Computed values

[PBEsol] Cu substituting for Al at the asymmetric 31° grain boundary (-5 -3 4)/(-3 2 1) in θ-CuAl2, antisites at 3.63 at./nm² in the lowest-energy distribution found (remark: not checked against measurements): segregation energy from a substitutional site in bulk CuAl2 (negative if bound) (mean per antisite atom) = -0.61 eV